{"formula": "aluminum nitride", "case": "Sc_{Al}–Li_{Al} complex, charge 0, spin 1, about Cs symmetry, nucleus: N with 3 Al at 1.88 to 1.91 Å and 1 Li at 2.16 Å, with the most spin, mean of 2 alike", "xc": "hybrid DFT (HSE06)", "smallest-magnitude principal value of the ¹⁴N hyperfine tensor [MHz]": -6.71, "¹⁴N HFC principal value A_ii (second largest in magnitude) [MHz]": -7.03, "A(¹⁴N) principal value (largest in magnitude) [MHz]": 44.3, "core contribution to A_iso(¹⁴N) [MHz]": -16.9}